Simulation summary

[r2SCAN+rVV10] Ge(111) capped by a monolayer of H, one on each topmost Ge, etch step (*Ge)GeH2(OH) + H(g) → *Ge• + GeH3(OH)(g) (H• breaking the last Ge-Ge back bond), surface area of 1.25 nm² per cell: zero-point vibrational energy correction to the adsorption energy before reaction = 0.02 eV, zero-point contribution to the reaction energy with reactants and products both at infinite separation = 0.18 eV